Calculated properties

G0W0 with spin-orbit coupling gives fergusonite lutetium niobate (space group C2/c, #15) a calculated band gap of 5.78 eV.

hybrid DFT (HSE06) predicts that Ca2V3O8 (space group C2/m) has a calculated band gap of 2.45 eV.